First-principles data

Calculations on neutral Bi on the S site in a sheet of Bi₂S₂Se (35 atoms/cell) with LDA (remark: doubtful) yield a work function φ of 6.09 eV.
With HSE, we obtain for the (010) surface of CsAgS3 in C2/c (12.9 Å film) an ionization potential of 5.40 eV.
With r²SCAN, we obtain for TaNb₃As₂P₂ in Cm, no. 8 a volume per atom of 16.7 Å³/atom.
Calculations on Mg₂AuGaSe₄(100) in I4̄2m, no. 121 (14.8 Å thick layer) with LDA yield a calculated band gap of 0.93 eV.
With LDA, we obtain for neutral interstitial Li in BaLaNO in R3m, no. 160 (28-site supercell, all Δμ = 0 relative to the elemental phases) (remark: doubtful: it includes the strain energy of another functional's geometry) a ΔEf of 0.49 eV.
Calculations on neutral interstitial Ga in brownmillerite Sr₂MnGaO₅ (36 atoms/cell) with GGA-PBEsol yield a mean density of states in a window of roughly ±0.4 eV centred on EF of 0.085 states/eV per atom, a spin polarisation near the Fermi level of 14.67 %, a M_tot per cell of 16.99 Bohr magnetons and a largest atomic spin magnetic moment of 3.472 Bohr magnetons.
Calculations on a sheet of Ta₂W₂MoS₁₀ in Cm, no. 8 (thickness of 2 layers) with N12 yield a mean density of states in a window of roughly ±0.2 eV centred on EF of 0.259 states/eV per atom.
With r²SCAN+rVV10, we obtain for double perovskite LiLa₂ReO₆(010) (5.7 Å thick layer) a CBM depth below vacuum of 3.30 eV.
Calculations on As substituting for N in CuPN2 in I-42d (1 in 20) with r²SCAN+rVV10 (remark: doubtful: the cell isn't fully relaxed) yield an energy of substitution of 3.56 eV.
With HSE, we obtain for a (001) film of FeCo6Ni2 (about 10 Å thick (on the ordered crystal's own axes), with Pd for the outermost Co) (remark: doubtful) a work function φ of 4.43 eV.
Calculations on a neutral vacancy on the Pd sublattice in Pd₂Te₃ in R3̄m, no. 166 (35 atoms/cell) with r²SCAN+SOC yield a mean density of states in a window of roughly ±0.4 eV centred on EF of 0.530 states/eV per atom.
Calculations on the (101) surface of NbRu5Si4 in P4/mmm (8.6 Å film) with r²SCAN+rVV10 (remark: doubtful: it includes the strain energy of another functional's geometry) yield a surface energy per unit area of 3.12 J/m^2.
Calculations on Sb4SiSe4S4 in Imm2 with GGA-PBEsol (remark: doubtful) yield a hole effective mass mh* harmonically averaged over directions of 0.542 m₀.
Calculations on RbMoTeO₆(112̄0) in P312, no. 149 (5.3 Å thick layer) with PBEsol+DMFT (remark: doubtful: the cell's symmetry or starting geometry may have kept it from a lower structure) yield a calculated band gap of 0.00 eV.
Calculations on Ba₂RuIrGa₆ in Fm3̄m, no. 225 with LDA yield a mean density of states in a window of roughly ±0.4 eV centred on EF of 0.365 states/eV per atom.
Calculations on Lu replacing Y in tetragonal YC₂ in I4/mmm, no. 139 (1-in-8 replacement) with r²SCAN yield an a-axis lattice constant of 3.660 Å, a unit-cell edge length c of 6.169 Å, an average nearest-neighbor distance at the 10-coordinate dopant site of 2.592 Å and a relative change in volume per atom of -1.100 %.